[RPBE] a single Mg adatom at a close-packed step of Pt(100) (remark: the same calculation in r2SCAN+rVV10 missed its lab check on barriers): hopping barrier on the upper terrace = 0.719 eV, hopping barrier along the step's foot = 0.432 eV, barrier for descending the step by a hop, from its upper edge = 0.829 eV, Ehrlich-Schwoebel barrier by a hop (descent saddle less terrace saddle) = 0.222 eV, barrier for descending the step by exchange, from its upper edge = 0.874 eV, Ehrlich-Schwoebel barrier by exchange (descent saddle less terrace saddle) = 0.266 eV